hexagonal intermetallic CuSn (space group P6/mmm, No. 191), (0001) in-plane biaxial strain of +2.4%, no out-of-plane cell relaxation; r2SCAN+rVV10; DOS within ~0.2 eV of E_F 0.397 states/eV per atom; E_strained − E_unstrained 12.19 meV atom⁻¹; ⟨σ_∥⟩ (tension positive) 4.124 GPa
PdNiZn2 (space group Pmmm); optB88-vdW; DOS within ~0.2 eV of E_F 0.285 states/eV per atom; mean Fermi speed 7.907 10⁵ m/s
trigonal CCrN2Ti2 (space group P-3m1, No. 164), (11-20) plane strained biaxially by -0.75%; DFT-PBEsol; DOS within ~0.2 eV of E_F 0.303 states/eV per atom; electron spin polarization in an energy window around E_F -20.32 %; maximum local spin moment 2.207 μ_B; E_strained − E_unstrained 1.978 meV atom⁻¹; ⟨σ_∥⟩ (tension positive) -4.507 GPa
cubic intermetallic RuRhGa2 (space group Fm-3m, No. 225), in the RuCoGa2 lattice; MS2; DOS within ~0.2 eV of E_F 0.233 states/eV per atom; mean Fermi speed 9.376 10⁵ m/s